DFT results

Within PBEsol, CrRh2 in Pnma is found to have a density of states N(E) averaged over approximately EF ± 0.4 eV of 0.904 states/eV per atom, a GH of 151.3 GPa, an isotropic Young's modulus in the Voigt–Reuss–Hill (VRH) scheme of 387.9 GPa, a Hill-averaged Poisson ratio of 0.281, a polycrystalline longitudinal sound velocity of 6.666 km s⁻¹ and a polycrystalline transverse sound velocity of 3.676 km s⁻¹. Within LAK, TaSeS in Pm is found to have a density of states N(E) averaged over approximately EF ± 0.4 eV of 0.480 states/eV per atom. Sn9Si2C in P3m1 (-2.4% uniaxial strain along [1-100]) was studied in SCAN, where its density of states N(E) averaged over approximately EF ± 0.4 eV equals 0.206 states/eV per atom. Within LDA, Zr8C4S in P-4m2 is found to have a density of states N(E) averaged over approximately EF ± 0.4 eV of 0.519 states/eV per atom. Ba3 Co1 Cu2 La6 in No. 162 (P-31m-ordered, unlike-pair fraction 33%) was studied in PBEsol, where its density of states N(E) averaged over approximately EF ± 0.4 eV equals 1.476 states/eV per atom and its energy per atom referenced to the P-31m-ordered phase with 67% unlike pairs equals 7.652 meV per atom. Ag5 Au5 Pt2 in No. 47 was studied in MS-B86bl, where its density of states N(E) averaged over approximately EF ± 0.4 eV equals 0.388 states/eV per atom. TaSiC2 in P3m1 was studied in TPSS, where its density of states N(E) averaged over approximately EF ± 0.4 eV equals 0.321 states/eV per atom. As2 Cu1 La1 Na1 Ni1 in No. 187 (+1.6% (0001) biaxial strain, out-of-plane dimension fixed) was studied in HSE06, where its density of states N(E) averaged over approximately EF ± 0.4 eV equals 0.321 states/eV per atom, its strain energy equals 6.593 meV per atom and its average in-plane stress (tensile positive) equals 3.097 GPa. Within PBEsol, As3 Bi3 Nb4 Ta2 in No. 8 is found to have a density of states N(E) averaged over approximately EF ± 0.4 eV of 0.413 states/eV per atom. La2FePdGe4 in Amm2 (spins ferromagnetic) was studied in r2SCAN, where its density of states N(E) averaged over approximately EF ± 0.4 eV equals 0.499 states/eV per atom, its spin polarization near EF equals -21.46 % and its highest spin magnetic moment among all atomic sites equals 2.413 Bohr magnetons. Within r2SCAN, Co3 Ni4 Ru1 Si4 in No. 8 (remark: doubtful: the cells may be in different spin or electronic states, so their differences needn't come from the stated change) is found to have a density of states N(E) averaged over approximately EF ± 0.4 eV of 0.461 states/eV per atom. Mo1 N1 in No. 139 (lattice parameters set to CrN values) was studied in HSE06, where its density of states N(E) averaged over approximately EF ± 0.4 eV equals 0.501 states/eV per atom. 4Hc-TaSe2 was studied in LDA, where its density of states N(E) averaged over approximately EF ± 0.4 eV equals 0.683 states/eV per atom. Within LDA, Hf1 N3 Ti2 in No. 12 (ε_biax = -1% in the (010) plane) is found to have a density of states N(E) averaged over approximately EF ± 0.4 eV of 0.367 states/eV per atom, a strain energy of 4.575 meV per atom and an average in-plane stress (tensile positive) of -7.732 GPa. Within rVV10, CoC4N2H4Br2 in No. 65 (lattice parameters set to CoC4N2H4Cl2 values) is found to have a density of states N(E) averaged over approximately EF ± 0.4 eV of 0.115 states/eV per atom, a spin polarization near EF of 62.89 % and a highest spin magnetic moment among all atomic sites of 0.836 Bohr magnetons. Within r2SCAN+D3(BJ), S2 Se5 Te1 Zr4 in No. 156 (ε_biax = -0.5% in the (0001) plane) is found to have a density of states N(E) averaged over approximately EF ± 0.4 eV of 0.191 states/eV per atom, a strain energy of 0.603 meV per atom and an average in-plane stress (tensile positive) of -0.646 GPa. Within r2SCAN, O17 Ti9 in No. 2 (ε_biax = +1% in the (010) plane) is found to have a density of states N(E) averaged over approximately EF ± 0.4 eV of 0.530 states/eV per atom, a strain energy of 2.434 meV per atom and an average in-plane stress (tensile positive) of 3.554 GPa. Within HSE06, Co8 Nb1 Ta1 W2 in No. 156 (-4.5% uniaxial deformation along [1-100], cell otherwise fixed) is found to have a density of states N(E) averaged over approximately EF ± 0.4 eV of 0.661 states/eV per atom, a strain energy of 40.03 meV per atom and a uniaxial stress (tension positive) of -24.45 GPa. Within PBEsol, B4 Ni1 Pd7 in No. 8 (-2.4% uniaxial deformation along [001], cell otherwise fixed) is found to have a density of states N(E) averaged over approximately EF ± 0.4 eV of 0.278 states/eV per atom, a strain energy of 7.658 meV per atom and a uniaxial stress (tension positive) of -8.599 GPa. Within BEEF-vdW, Fe2 Mn2 Ni6 Pd1 Pt5 in No. 42 is found to have a density of states N(E) averaged over approximately EF ± 0.4 eV of 0.747 states/eV per atom, a spin polarization near EF of -26.82 % and a highest spin magnetic moment among all atomic sites of 3.701 Bohr magnetons. C1 La1 Mn2 Si2 in No. 123 (ferromagnetic order) was studied in r2SCAN, where its density of states N(E) averaged over approximately EF ± 0.4 eV equals 0.463 states/eV per atom, its spin polarization near EF equals -20.66 % and its highest spin magnetic moment among all atomic sites equals 2.394 Bohr magnetons. Within WC, Ag8 In5 Ni1 in No. 38 (ε_biax = -1.5% in the (001) plane) is found to have a density of states N(E) averaged over approximately EF ± 0.4 eV of 0.334 states/eV per atom. Ag3 Al1 S4 in No. 38 was studied in PBEsol, where its density of states N(E) averaged over approximately EF ± 0.4 eV equals 0.523 states/eV per atom and its energy relative to the I-42m ordering equals 8.899 meV per atom. Ir7 Pb6 Y4 in No. 229 was studied in PBEsol, where its density of states N(E) averaged over approximately EF ± 0.4 eV equals 0.407 states/eV per atom, its GH equals 73.19 GPa, its isotropic Young's modulus in the Voigt–Reuss–Hill (VRH) scheme equals 187.6 GPa, its elastic constant C11 equals 244.8 GPa, its elastic constant C12 equals 92.00 GPa and its elastic constant C44 equals 71.11 GPa.